Simulation summary

Within LDA, rhombohedral Ba2BN2Cl (R-3m, rhombohedral) is found to have an average electron effective mass of 0.42 m0. Within HSE06, Ti3TaSn2 (P-3m1) is found to have a formation energy of -0.3 eV per atom. antiperovskite Y3InC was studied in PBEsol (remark: doubtful: the k-mesh, or the interpolation on it, may be too coarse), where its direction-averaged CLTE at room temperature equals 7.776 10⁻⁶/K and its macroscopic Grüneisen parameter at room temperature equals 1.192. tetragonal ordered Sc0.75Al0.25N (I4/mmm, tetragonal) (biaxial ε_∥ = +1%, (001) plane) was studied in HSE06, where its a equals 4.473 Å, its lattice parameter c equals 8.670 Å, its calculated density equals 4.171 g/cm3, its average nearest-neighbour interatomic distance equals 2.139 Å, its minimum first-shell distance around Sc equals 2.168 Å and its maximum distance from Sc to its first-shell neighbors equals 2.266 Å.